Computed values

Formula & Symmetry & Case & Theory & Remark & Result \\
\hline
LaZr3Al8 & P3m1 & - & r²SCAN+D3(BJ) & - & density of states N(E) averaged over approximately EF ± 0.4 eV 0.385 states/eV per atom \\
PbSiGe6 & I-4 & - & SCAN & - & density of states N(E) averaged over approximately EF ± 0.4 eV 0.045 states/eV per atom \\
Ir3PtSn8 & Pm-3m & - & DFT (LDA) & doubtful & density of states N(E) averaged over approximately EF ± 0.4 eV 0.367 states/eV per atom \\
Sr3YAl8 & P3m1 & using the Ca3YAl8 cell parameters & hybrid DFT (HSE06) & - & density of states N(E) averaged over approximately EF ± 0.4 eV 0.441 states/eV per atom \\
HfVB4 & Pmmm & SL with (m, n) = (1, 1) & DFT-PBEsol & - & density of states N(E) averaged over approximately EF ± 0.4 eV 0.371 states/eV per atom; G_Hill 235.0 GPa; Hill-averaged Young's modulus 547.1 GPa; free-carrier plasma energy averaged over all directions 4.990 eV; orientation-averaged ρλ product 9.922 10⁻¹⁶ Ω m²; polycrystalline Poisson's ratio ν (Hill average) 0.164 \\
Au4Ge4BiSb3 & P3m1 & - & TPSS & - & density of states N(E) averaged over approximately EF ± 0.4 eV 0.459 states/eV per atom \\
Ba2LaPt3Sn3 & R32 & - & rev-vdW-DF2 & - & density of states N(E) averaged over approximately EF ± 0.4 eV 0.660 states/eV per atom \\
Sn7Ge3Pb2 & P3m1 & - & DFT (r2SCAN) & - & density of states N(E) averaged over approximately EF ± 0.4 eV 0.121 states/eV per atom; Γ-point frequency of the computational cell's topmost phonon branch 239.0 cm⁻¹ \\